Computed values

RhBe2Zn (Fm-3m) by r2SCAN -> formation energy from the elements -0.4 eV/atom
CsAu (P63/mmc) by r²SCAN+rVV10 -> width of the photon-energy interval showing hyperbolic behaviour 0.00 eV, C*ab 6, L* colour parameter 56, CIELAB red–green component 6, b* (yellowness/blueness) 1, minimum plasma frequency over polarization directions 1.53 eV
LiRhIn2 (Fm-3m) by r2SCAN -> r2SCAN resistivity of a square wire of width 8 nm at room temperature 20.5 μΩ-cm
KAc5Te6S6 (Pmm2) by r²SCAN+rVV10 -> minimum plasma frequency over polarization directions 0.11 eV, fraction of incident solar radiation absorbed by a flat surface 43 %, Q_LSP (−ε′/ε″) at 1064 nm 6.27, reflectivity at 1064 nm 71 %, daylight transmittance at a film thickness of 10 nm 87 %, reflectance contrast between polarisations at 1064 nm 74 points